First-principles data

According to r2SCAN, Pd4Co5 (I4/mmm) has a net magnetization of 1.21 μB per atom.
According to LDA, AlB2-type chromium diboride (+3% (0001) biaxial strain) has a net magnetization of 0.00 μB per atom.
At the WC level, orthorhombic MnCo5 (#65) shows a net magnetization of 1.49 μB per atom.
At the r2SCAN level, LaFeSnN (P4/nmm) (spins alternating (100) planes) shows a net magnetization of 0.00 μB per atom.
At the SOGGA level, CeWO4 (C2/c) shows a net magnetization of 0.16 μB per atom.
At the PBE+U level, monoclinic CuMnOF3 (#4) shows a net magnetization of 0.00 μB per atom.
At the r2SCAN level, rhombohedral Zr2Mo2CrC5 (#160) (+1% axial strain in the [0001] direction) shows a net magnetization of 0.21 μB per atom.
According to r²SCAN+rVV10, Zr3CrIn2C2 (P3m1) has a net magnetization of 0.25 μB per atom.